{"compound": "WHfSe4", "space_group": "P2/m", "system": "under biaxial strain of +1.5% in the (001) plane", "method": "r2SCAN+rVV10", "density of states within about 0.2 eV of the Fermi level [states/eV per atom]": 0.555, "energy relative to the unstrained cell [meV/atom]": 4.674, "mean in-plane stress, positive in tension [GPa]": 2.131}
{"compound": "Pt3Cu5", "space_group": "P4mm", "method": "MS-PBEl", "density of states within about 0.2 eV of the Fermi level [states/eV per atom]": 0.578}
{"compound": "SnCe", "space_group": "P63/mmc", "method": "GGA-PBEsol", "remark": "doubtful", "density of states within about 0.2 eV of the Fermi level [states/eV per atom]": 3.763}
{"compound": "Ir2Si", "space_group": "Fm-3m", "method": "TPSS", "density of states within about 0.2 eV of the Fermi level [states/eV per atom]": 0.827, "mean Fermi velocity [10⁵ m/s]": 6.476}
{"compound": "MoCoAs2", "space_group": "P63/mmc", "method": "r²SCAN", "density of states within about 0.2 eV of the Fermi level [states/eV per atom]": 0.493, "shear modulus (Hill average) [GPa]": 104.1, "Young's modulus (Hill average) [GPa]": 263.0, "elastic constant C11 [GPa]": 282.1, "elastic constant C12 [GPa]": 118.4, "elastic constant C13 [GPa]": 133.2}
{"compound": "Cd2Ti5", "space_group": "C2/m", "method": "TM", "density of states within about 0.2 eV of the Fermi level [states/eV per atom]": 1.320}
{"compound": "LiNa2F6", "space_group": "P321", "method": "PBEsol+D3(BJ)", "remark": "doubtful: a missing or small moment may come from starting with too little spin, or none", "density of states within about 0.2 eV of the Fermi level [states/eV per atom]": 1.826}
{"compound": "GaAlPd5Cd", "space_group": "I4mm", "method": "LDA", "density of states within about 0.2 eV of the Fermi level [states/eV per atom]": 0.354}